orthorhombic AlGaP2 (space group Pmmn, no. 59) by PET-OMat-S (machine-learned potential) → volume 16.7 Å³ per atom
trigonal carborundum (space group P3m1, no. 156), -1.5% (0001) biaxial strain by PBE → energy relative to the unstrained cell 8.930 meV/atom, mean in-plane stress, positive in tension -9.267 GPa
trigonal ScGaN2 (space group P3m1, no. 156) by HSE06 → computed band gap 3.47 eV
orthorhombic HfZrSn2O8 (space group Cmm2, no. 35) by MACE-MPA-0+D3(BJ) (machine-learned potential) (remark: without LO-TO splitting) → highest zone-center phonon 752 cm⁻¹